DFT results

At the HSE level, MoAu₅ [P2/m] shows a theoretical band-gap energy of 0.0 eV.
According to r²SCAN, CoNi₃Cu₂In₂ [Fmmm] has an average nearest-neighbor distance around Co (CN = 12) of 2.648 Å.
According to r2SCAN+D3(BJ), ordered BaI₀.₅Br₁.₅ [P4̄m2] has a density of 4.421 g/cm³, a mean nearest-neighbor separation of 3.378 Å, a unit-cell edge length a of 5.541 Å, a lattice constant c of 7.844 Å, an average nearest-neighbor distance around I (CN = 4) of 3.445 Å and an average nearest-neighbor distance around Br (CN = 4) of 3.378 Å.
According to GGA-PBEsol, Hf₃W₂ [R3̄m] has a wavenumber of the lowest-lying optical phonon at the Brillouin zone centre (negative if imaginary) of 93.62 cm^-1.
According to HSE, Na₂SnO₃ [C2/c] has a theoretical band-gap energy of 3.7 eV.
According to GGA-PBEsol, NaCu₂Ag₃Cl₆ [C2] has a direction-averaged hole mass mh (harmonic mean) of 1.306 m₀ and a highest Γ-point phonon frequency of the simulation cell of 247.6 cm^-1.
According to SevenNet-l3i5 (machine-learned potential), CaY₂Al₉ [R3̄m] has a bulk modulus B0 of 67 GPa.
According to DFT-LDA, TaPt₂S₃Se₃ [P3m1] has an average DOS within approximately ±0.2 eV of the Fermi level of 0.262 states/eV per atom.
At the DFT-LDA level, LaRhBN [P4/nmm] shows a volume of 13 Å³/atom.
At the HSE level, SbSO₃F [P2₁/m] (remark: without LO-TO splitting) shows a highest optical phonon frequency at Γ of 1030 cm^-1.
According to TM, Sc₃Te₂S₂ [C2/m] has an average DOS within approximately ±0.4 eV of the Fermi level of 0.311 states/eV per atom.
According to HLE17, ordered Cd₀.₂₅Hg₀.₂₅Zn₀.₅Se [Cm] (-1% uniaxial strain along [100]) has a theoretical lowest direct bandgap of 1.172 eV.